First-principles data

At the DFT (PBEsol) level, the band of the antisymmetric Mo-Cl stretch of Cl bonded to Mo (the lower in wavenumber of 2 such; one mode per cell) at the reacting site after the step Si-H* + MoCl5 → Si-MoCl4* + HCl on Si(100)-(2×1)-H phase with all dimers doubly occupied as H–Si–Si–H (A_cell = 1.2 nm²) (remark: the product may have lower forms) shows a harmonic wavenumber of 365 cm^-1.